amorphous InGaZnO4 cooled from the melt at 270 K/ps, Ga atom (bonded to 4 O; 3.59 Å from the defect) at interstitial H (charge -1; as H on metal; nearest metals Zn at 1.7 Å, In at 1.9 Å, Ga at 2.9 Å, In at 3.1 Å and Ga at 3.5 Å) by DFT (r2SCAN) (remark: such values missed their lab check; a learned potential made the glass; usually not the lowest form at this charge; includes a lasting rearrangement of the glass; the sign means little, as η is near 1) -> quadrupole coupling C_Q of ⁷¹Ga -12.8 MHz, field-gradient asymmetry η 0.98
slab model of the monoclinic Hf0.5Zr0.5O2 (-111) surface (P21/c, free-standing, 6 cation layers), Hf and Zr in alternate planes, bare, doped with 1 Sr for Hf and 1 O vacancy per 44 Å² cell, dopants in the outermost cation layer by LDA on r2SCAN+rVV10 geometries (remark: not checked against measurements) -> solution energy (taking up rock-salt SrO and giving off monoclinic HfO2) -0.965 eV per Sr, change on doping in the vacuum-level step (face near the dopants minus far face) -1.26 eV
the second transition state in the aqueous cleavage of the Zr-N bond of Zr(OH)3-NH2 (a cluster model of the oxidised surface of a nitride of Zr) by HF2⁻, 3 further explicit waters, etchant at 1 mol/L, a path on which the metal first binds the new group; at this point: Zr-F forms by ωB97M-V/SMD//B3LYP-D4 -> Zr-N Wiberg bond order (bond to the leaving group) 0.32, intrinsic atomic orbital charge on the central Zr 1.73 e, intrinsic atomic orbital charge on the leaving N -0.80 e, Zr-F Wiberg bond order (forming bond) 0.10
gas-phase reaction RuCp2 + HF → RuCpF + CpH by ωB97M(2)//PBE0-D3(BJ) (remark: not checked against measurements) -> reaction enthalpy at 298 K 280.4 kJ/mol
InAs:C (F-43m, [C] = 1.1×10²¹ cm⁻³, 6.25% of the As sublattice), periodically arranged neutral impurities, cell dimensions from r2SCAN+rVV10 for the undoped crystal, no spin-orbit interaction by DFT (r2SCAN) (remark: the same calculation in HSE06 missed its lab check; the doped cell's gap is inverted) -> rise of the absorption edge 0.385 eV
V_O–2F complex near the interface of a-SiO2 on a-InGaZnO4, at a depth of 5.6 Å in amorphous SiO2 from interface 1 by hybrid DFT (HSE06) (remark: one site in one model) -> net spin moment (charge state 0) 0.00 μB
Ag (space group No. 225), free-standing 1.9 nm thick (111) film, 8 monolayers, 300 K, transport along [1-21] by RPBE on rescaled r2SCAN geometries (remark: not checked against measurements) -> ballistic conductance per width (Fermi level shifted by -0.2 eV) 19.9 G₀/nm, ballistic conductance per width (Fermi level shifted by -0.1 eV) 20.2 G₀/nm, ballistic conductance per width (Fermi level shifted by +0.1 eV) 20.6 G₀/nm, ballistic conductance per width (Fermi level shifted by +0.2 eV) 20.7 G₀/nm
single gas-phase pair of neutral Mg and Rh atoms, lowest-energy state found, with respect to the isolated atoms by scalar-relativistic r2SCAN (remark: not checked against measurements) -> interaction energy (0.5 Å apart) 1041.8 eV, interaction energy (0.6 Å apart) 587.8 eV, interaction energy (0.7 Å apart) 354.8 eV, interaction energy (0.8 Å apart) 222.4 eV, interaction energy (0.9 Å apart) 141.6 eV, interaction energy (1 Å apart) 89.72 eV
gas-phase EI fragmentation MoBr2(CO) + e⁻ → [MoBr(CO)]⁺ + Br + 2e⁻ by CCSD(T)//ωB97X-D3(BJ) (remark: not checked against measurements) -> thermochemical threshold energy at 0 K 10.92 eV
dangling bond on a silicon atom with two Si and one O nearest neighbors, in the vicinity of the HfO2/Si(001) interface, 0.4 Å into the Si from interface 1, the upper (001) face of Si against HfO2, total charge +1, reaction: among the atoms of Si-H + H in a bond of the channel, a step that breaks Si-H, Si-O and Si-H and forms Si-Si, Si-H, O-H and Hf-O by r2SCAN + transition-state theory with a kT/h prefactor (remark: one path at one site in one model; a more direct path may be much lower; not checked against measurements) -> log10 of the zero-point-corrected forward rate per second (at 125 °C) -21.5, log10 of the zero-point-corrected forward rate per second (at 400 °C) -7.2, log10 of the zero-point-corrected reverse rate per second (at 125 °C) -9.2, log10 of the zero-point-corrected reverse rate per second (at 400 °C) 0.1
gas-phase EI fragmentation SOF2 + e⁻ → [SOF]⁺ + F + 2e⁻ by ωB97M-V//ωB97X-D3(BJ) (remark: not checked against measurements) -> thermochemical threshold energy at 0 K 13.76 eV
gas-phase electron-impact dissociative ionization PbOF2 + e⁻ → O⁺ + PbF2 + 2e⁻ by PBE0-D3(BJ)//ωB97X-D3(BJ) (remark: not checked against measurements) -> thermochemical threshold energy at 0 K 14.28 eV
the reaction Ir(acac)(CO)* → Ir(acac)* + CO* on Al/Ir-terminated IrAl(110), acac: acetylacetonate by rev-vdW-DF2 (remark: the barrier may be far too high, as the path may not begin at the reactant's lowest pose) -> Ir-C distance in the transition state (breaking bond) 2.73 Å, magnitude of the transition state's imaginary frequency (rigid slab) 42 cm-1, net Bader charge on the adsorbate in the transition state -1.14 e, zero-point correction to the forward barrier 0.03 eV
bare Ru(0001) slab, reaction Ru(EtCp)2 → C14H17Ru* + H* (by C-H scission; Ru(EtCp)2 = bis(ethylcyclopentadienyl)ruthenium) at a full inhibitor layer of hexafluoroacetylacetone (enol) (bound by Hhfac → C5HO2F6* + ½ H2; 2.5 per nm²), 1.57 nm² periodic slab, gas held at 10 Pa by transition-state theory on rev-vdW-DF2//r2SCAN+rVV10 (remark: not checked against measurements; the inhibitors move aside, over an unknown barrier; with estimated vibrations) -> Arrhenius activation energy of the reaction from the adsorbed state (250 °C) 0.72 eV, log10 of the rate constant of the reaction from the adsorbed state in s⁻¹ (250 °C) 5.9, log10 of the reverse rate constant in s⁻¹ (250 °C) 6.5, log10 of the reaction probability per collision (250 °C) -7.5
4H-SiC (space group P63mc), Cl on C's site, 4H polytype, charge 0, spin 1/2, on the hexagonal site of C, about Cs symmetry, nucleus: Si with 4 C at 1.88 to 1.91 Å and 1 Si at 2.64 Å, 2.64 Å from the atom with the most spin, mean of 2 alike by PBEsol on HSE06 geometries (remark: the isotropic part lacks core polarization) -> isotropic ²⁹Si hyperfine coupling a -26.0 MHz, axial ²⁹Si hyperfine coupling b (A∥ = a + 2b) -1.41 MHz
a-Al2O3 (7.2 OH/nm²), reaction [CHO2]* + MoCl5 → Cl* + [CHO2]MoCl4* at a full inhibitor layer of HCOOH (bound by HCOOH + OH* → CHO2* + H2O; 4.5 per nm²), 1.11 nm² periodic slab, gas held at 10 Pa by transition-state theory on optB88-vdW//r2SCAN+rVV10 (remark: not checked against measurements; an unconfirmed saddle; in the adsorbed product the ligand only bridges to the surface; one patch of a glass that a learned potential made; the product can fall back, so it assumes a further step that takes 1 s; the slab has a lower form; with estimated vibrations) -> log10 of the net rate per site in s⁻¹, ignoring competing reactions (250 °C) -9.1, log10 of the net rate per site in s⁻¹, ignoring competing reactions (400 °C) -10.2, log10 of the net rate per site in s⁻¹, ignoring competing reactions (550 °C) -11.0